Calculated properties

crystal	symmetry	system	functional	remark	result
Sr2PdCuP2	P-6m2	-	MACE-MPA-0 (machine-learned potential)	-	formation energy -0.91 eV per atom
trigonal SrCaCdI₆	P312, no. 149	-	mBEEF	-	hole conductivity effective mass (directional harmonic mean) 0.998 m₀
Pd4AuSn	C2/m	-0.75% uniaxial strain along [001]	r²SCAN	without LO-TO splitting	highest optical phonon frequency at Γ 195 1/cm
Sb4Al4P3As5	Cm	-	GGA-PBEsol	-	lowest zone-center optical phonon frequency (negative if imaginary) 18.25 1/cm
tetragonal Ag₅Cu	P4/mmm, no. 123	-	EAM (force field)	-	Hill shear modulus 32.85 GPa; isotropic Young's modulus in the Voigt–Reuss–Hill (VRH) scheme 89.62 GPa; C11 167.2 GPa; C12 67.33 GPa; C13 98.62 GPa; C33 126.8 GPa
rhombohedral ordered In₁.₅Al₀.₅Se₃	R3, no. 146	biaxially strained by -0.75% in the (0001) plane	rev-vdW-DF2	-	calculated band gap 0.00 eV
Cu3ScAl2O6	C2/m	-	GGA-PBEsol	-	low-frequency dielectric constant 11.9
monoclinic MgZn₅S₂Se₄	Cm, no. 8	-0.5% axial strain in the [001] direction	GGA-PBEsol	without LO-TO splitting	highest optical phonon frequency at Γ 348 1/cm
YScAg2	Fm-3m	-	HSE	-	formation energy -0.30 eV per atom
CuGaSeTe	Cc	-	HSE	-	formation energy -0.52 eV per atom
cubic LiTaPtZn	F4̄3m, no. 216	-	r²SCAN	-	volume 14.5 Å3/atom
orthorhombic LaCo₃Pd₂	Cmmm, no. 65	-1% axial strain in the [010] direction	MACE-MPA-0 (machine-learned potential)	-	volume 16.6 Å3/atom